Calculated properties

r2SCAN shifted to the HSE06 gap run on CaCuCrS3 (P21/m) finished: theoretical onset above band gap = 0.33 eV, onset of direct absorption at 10 per μm = 2.50 eV, direct absorption at 589 nm = 3.9 per μm, efficiency of an ideal solar cell 0.5 μm thick by direct absorption = 24.0 %